DFT results

At the RPBE ΔSCF on r2SCAN+rVV10 geometries level, a surface Pd atom (bonded to 9 Pd, and to N of the adsorbate; 0.2 Å above the adsorbate-free surface's top heavy atom) beside intact adsorbed SiMe3(NMe2) on bare (111)-oriented palladium surface (coverage 0.95 × 10¹⁴ cm⁻²) (remark: its lab check passed, but had no case like this) shows a BE(Pd 3d5/2) relative to the Fermi edge with single-line experimental calibration of 335.06 eV and a Pd 3d5/2 binding energy shift relative to the substrate peak of -0.03 eV.